| formula | symmetry | method | computed E_gap [eV] | expt. |
|---|---|---|---|---|
| CaCo2GeP | I4mm | r²SCAN | 0.00 | - |
| WO3 | Pbcn | GW (G₀W₀@r²SCAN) | 3.13 | WO3 (phase not stated): band gap 2.8 eV (orthorhombic) |
| Ti6Pd5Sn | Cmmm | r²SCAN | 0.00 | - |
| Rb2NpPu2S6 | C2/m | HSE06 | 1.91 | - |
| K2HfIrO6 | Fm-3m | HSE06 | 0.74 | - |
| RbMnCrSe3 | P21/m | HSE06 | 1.91 | - |
| Pb2TeO5 | C2/c | HSE06 | 3.37 | - |
| Cu3Co3Se8 | R-3m | HSE06 | 0.00 | - |
| Rb3Tl3CaBr8 | R-3m | HSE06 | 4.37 | - |
| Li2Sn2S3 | C2/m | HSE06 | 0.87 | - |
| Li3Mn2CrO6 | C2/m | HSE06 | 2.33 | - |
| SnP2 | Pa-3 | HSE06 | 0.00 | - |
| BiSbTe3 | R3m | HSE06 | 0.64 | - |
| NiAlCr4S8 | F-43m | HSE06 | 1.76 | - |
| ordered SnSe1.5S0.5 | Pmn2_1 | HSE06 | 1.24 | - |
| KHg2SnBr8 | P-1 | HSE06 | 0.82 | - |
| Cs2KRh(CN)6 | P2_1/c | HSE06 | 7.16 | - |
| C14H16N2NiO6 | P2_1/c | r²SCAN+rVV10 | 2.58 | - |
| NiInHfTe3 | P2_1/m | r²SCAN+rVV10 | 0.00 | - |
| LaY2S4 | Cmcm | HSE06 | 0.00 | - |
| GdCuOTe | P4/nmm | HSE06 | 2.12 | - |
| K2GeSe3 | P-1 | HSE06 | 2.67 | - |
| Ba2NiSb2 | C2/m | HSE06 | 0.00 | - |
| Ni3AlGe | P-1 | r²SCAN | 0.00 | - |
| ZnMn3Fe8O16 | R3m | HSE06 | 1.74 | - |
| CaMgRh2Ge2 | P-3m1 | r²SCAN | 0.00 | - |
| SrTa4O11 | P6_322 | HSE06 | 5.10 | - |
| TiNi4Pt3 | I4/mmm | r²SCAN | 0.00 | - |
| Zr4WZn3 | P4/mmm | r²SCAN | 0.00 | - |
| C26H20N2 | C2 | r²SCAN+rVV10 | 1.83 | - |
| InSiTe3 | P-31m | GW (G₀W₀@r²SCAN) | 1.07 | - |
| HgPSe2S | P-1 | HSE06 | 2.14 | - |